(010)-oriented RhCs4O4 surface [C2/m, No. 12], film 6.6 angstroms in thickness; r²SCAN+D3(BJ)-ATM; surface formation energy: 0.43 J m-2
(10-10)-oriented Ir2Ti3Ge3 surface [P-62m, No. 189], film 6.1 angstroms in thickness; HSE06 hybrid DFT; mean density of states in a window of roughly ±0.2 eV centred on EF: 0.501 states/eV per atom
Ga4As3Sb [Pmm2, No. 25], arsenic-site selenium (site 1 of 2), substituted fraction x = 1/12; HSE06 hybrid DFT; computed largest energy gap near the Fermi level: 0.626 eV; computed HOMO-LUMO energy gap ΔEHL: 0.000 eV; vs experimental value: GaAs0.75Sb0.25 (alloy, F-43m): band gap 1.08 eV (film, 300 K, photoemission)
(100)-oriented Al2Rh2Ca surface [P4/mbm, No. 127], film 3.7 angstroms in thickness; r²SCAN+rVV10; computed E_gap: 0.00 eV
Zn2SbPI2 [Pm, No. 6]; PBE0; median optical transition energy: 5.712 eV
W3MoMg4N8 [Imm2, No. 44]; DFT (PBEsol); formation enthalpy: -1.09 eV/atom
NbNi2Al5 [I4/mmm], (100) surface, 5.9 Å film; DFT (PBEsol); mean density of states in a window of roughly ±0.2 eV centred on EF: 0.459 states/eV per atom
Al3GaCu2 [P-4m2, No. 115]; DFT-LDA (remark: doubtful); mean density of states in a window of roughly ±0.4 eV centred on EF: 0.310 states/eV per atom
Ag3AuBa8 [R-3m, No. 166]; DFT (PBEsol); mean density of states in a window of roughly ±0.4 eV centred on EF: 1.033 states/eV per atom
TaSn [P213], (001) surface, 8.1 Å film; optB88-vdW; vacuum work function: 4.40 eV
Nb2Ca3O8 [C2/m, No. 12]; SCAN (remark: doubtful: it includes the strain energy of another functional's geometry); formation enthalpy: -3.09 eV/atom
NiMo2Ti3 [P4/mmm, No. 123], titanium-site zirconium (14-fold site), doped with 16.7% zirconium; r2SCAN meta-GGA; mean density of states in a window of roughly ±0.4 eV centred on EF: 1.059 states/eV per atom